Computed values

According to r2SCAN+rVV10, the (130) surface plane of HgOZr3 [#63] has a surface energy of 1.76 J m-2.
According to Meep, on r2SCAN, ZrFe6Ge6 [P6/mmm] (gap: HSE06) has a two-pitch best-focus delta of the mask of 7.5 nm and a contrast of the reticle's dense line/space pattern of 92.7 %.
At the r²SCAN level, CO5Ti4 [#12] shows a magnetic moment of 0.00 μB/atom.
At the r2SCAN+rVV10 level, Ag2BGaO4 [#7] shows a ΔE_f of -1.51 eV/atom.
At the r²SCAN level, N4NbTi4 [#12] shows a magnetic moment of 0.00 μB/atom.
At the r²SCAN level, Al2GeS [#122] shows a r2SCAN electron-phonon coupling constant λ at a doping of 0.05 electrons per atom of 0.29, a logarithmic moment ω_log of the r2SCAN Eliashberg spectral function at a doping level of 0.05 e⁻/atom of 19.4 meV, a T_c (anisotropic, r2SCAN, 0.05 e⁻/atom doping) of 0.0 K and a r2SCAN-calculated critical temperature for superconductivity at an electron doping level of 0.05 per atom of 0.0 K.
At the HSE06 level, AgAlCd2S4 [#121] shows a calculated direct band gap of 2.49 eV, a calculated density of 4.32 g/cm3 and a formation energy ΔE_cp relative to the most competing phases of 0 meV atom⁻¹.
According to r2SCAN+U, Cu2O4Zn [#88] has a calculated density of 6.30 g/cm3 and a formation energy ΔE_cp relative to the most competing phases of 115 meV atom⁻¹.